MACE-MPA-0 (machine-learned potential) gives ordered InGa<sub>0.5</sub>Al<sub>0.5</sub>O<sub>3</sub> (P-6m2, hexagonal) (-2% biaxial strain in the (11-20) plane) a strain energy of 7.346 meV atom⁻¹ and a mean in-plane stress (negative in compression) of -5.035 GPa.